DFT results

formula & space group & theory & result \\
\hline
CsF$_6$Sn$_2$Tl & Amm2 & r²SCAN+rVV10 & hole effective mass along b 0.72 m_e; a-axis hole effective mass 1.8 m_e; effective mass of holes in the c direction 6.9 m_e \\
BaF$_4$Zn & Cmc2$_1$ & r²SCAN & a-axis hole effective mass 3.3 m_e; effective mass of holes in the c direction 3.5 m_e; hole effective mass along b 18 m_e \\
CKNO & Ima2 & r²SCAN & effective mass of holes in the c direction 2.0 m_e; hole effective mass along b 2.0 m_e; a-axis hole effective mass 26 m_e \\
Br$_8$Ga$_2$Ge & C2/m & r²SCAN+rVV10 & effective hole mass along a direction tilted 6° from the normal to the b–c plane 1.5 m_e; hole effective mass along b 3.7 m_e; hole effective mass at 6° from the c axis 5.0 m_e \\